Simulation summary

| compound | space group | theory | remark | energy of mixing from NaP3O8 and CuP3O8 in the C2/m structure [meV/atom] |
|---|---|---|---|---|
| monoclinic NaCuP6O16 | C2/m | DFT-PBEsol | doubtful: the cell and its end members may not have kept one structure | 13.64 |